[r2SCAN+rVV10] CsPuSiS₄ in P1̄, triclinic: spin splitting between the valence band edges = 1.13 eV, energy of the other spin channel's band edge above the conduction band minimum = 1.60 eV